Computed values

Hf₂In₃Pd₄ (space group P-3m1) was studied in DFT (r2SCAN), where its ρ × λ (worst axis) equals 24.5 ×10⁻¹⁶ Ω m².
Within DFT (r2SCAN), AgAl₇Zn₄ (space group P-3m1) is found to have a ρ × λ (worst axis) of 10.3 ×10⁻¹⁶ Ω m².
Within DFT (r2SCAN), Zr2TiPd4As4 (space group Pm) is found to have a ρ × λ (worst axis) of 171 ×10⁻¹⁶ Ω m².
CoRuSi₂Y₂ (space group P-4m2) was studied in DFT (r2SCAN), where its ρ × λ (worst axis) equals 20.1 ×10⁻¹⁶ Ω m² and its transport spin polarization Pt equals 8 %.
Mg4PdPt5 (space group Pmmm) was studied in DFT (r2SCAN), where its ρ × λ (worst axis) equals 20.3 ×10⁻¹⁶ Ω m².
Pd₈Pt₂Zn (space group C2/m) was studied in DFT (r2SCAN), where its ρ × λ (worst axis) equals 11.2 ×10⁻¹⁶ Ω m² and its transport spin polarization Pt equals 11 %.
Within DFT (r2SCAN), Ni₈Rh₆Ta (space group P-1) is found to have a ρ × λ (worst axis) of 15.1 ×10⁻¹⁶ Ω m² and a transport spin polarization Pt of -5 %.
Within DFT (r2SCAN), NiPt (space group C2/m) is found to have a ρ × λ (worst axis) of 8.70 ×10⁻¹⁶ Ω m² and a transport spin polarization Pt of 22 %.
BiSbSc₂Zr₂ (space group I4mm) was studied in DFT (r2SCAN), where its ρ × λ (worst axis) equals 29.0 ×10⁻¹⁶ Ω m².
Within DFT (r2SCAN), Y7NiSe5 (space group Cmcm) is found to have a ρ × λ (worst axis) of 41.2 ×10⁻¹⁶ Ω m².
Within DFT (r2SCAN), beta-Cu₃Ti is found to have a ρ × λ (worst axis) of 17.1 ×10⁻¹⁶ Ω m².
Within DFT (r2SCAN), La8RuSn2 (space group C2/m) is found to have a ρ × λ (worst axis) of 33.9 ×10⁻¹⁶ Ω m².